DFT results

Task: estimate the r²SCAN result for tetragonal RaTl2GePo4 (110) [P-42_1c, no. 114] (remark: may be polar).
Answer: surface energy 0.29 J m⁻²

Q: What does r²SCAN give for monoclinic SrCa2Fe6As6 (20-1) [C2/m, no. 12]?
A: The surface energy is 0.63 J m⁻².

Task: estimate the r²SCAN+rVV10 result for tetragonal CrS2 (112) [I-42d, no. 122].
Answer: surface energy 0.22 J m⁻²

Q: What does r²SCAN give for tetragonal Mn8Cu3Ga5 (100) [P4/mmm, no. 123]?
A: The surface energy is 1.66 J m⁻².

Task: estimate the r²SCAN result for monoclinic MnAl3N4 (100) [Pm, no. 6].
Answer: surface energy 1.83 J m⁻²

Task: estimate the r²SCAN result for monoclinic Sb2O5 (11-1) [C2/c, no. 15].
Answer: surface energy 1.26 J m⁻²

Task: estimate the r²SCAN result for the (310) surface of Zr2TaNb2Mn6Fe2Al2 [I-4].
Answer: surface energy 2.30 J m⁻²

Task: estimate the r²SCAN result for rhombohedral Sc3B4C (01-18) [R-3m, no. 166].
Answer: surface energy 2.02 J m⁻²

Q: What does r²SCAN give for the (001) surface of NbRe2Rh5 [Pmmn]?
A: The surface energy is 2.64 J m⁻².

Task: estimate the r²SCAN result for orthorhombic Hf2Ta2HgSi (131) [F222, no. 22].
Answer: surface energy 2.07 J m⁻²

Q: What does r²SCAN give for tetragonal AlVO4 (110) [I-4, no. 82] (remark: may be polar)?
A: The surface energy is 0.95 J m⁻².

Task: estimate the r²SCAN result for trigonal Sr2MgMn2P2O2 (01-12) [P-3m1, no. 164].
Answer: surface energy 0.90 J m⁻²

Task: estimate the r²SCAN result for orthorhombic Hf2Si (001) [Pnma, no. 62].
Answer: surface energy 1.95 J m⁻²

Q: What does r²SCAN give for a (11-2)-oriented surface of monoclinic SbO(AsO4) [C2/c, no. 15]?
A: The surface energy is 1.03 J m⁻².

Task: estimate the r²SCAN result for rhombohedral BiInO3 (11-20) [R3c, no. 161].
Answer: surface energy 1.08 J m⁻²

Task: estimate the r²SCAN result for the (331) surface of C15 CaNi2 [Fd-3m] (remark: perhaps lowered by a distortion).
Answer: surface energy 1.23 J m⁻²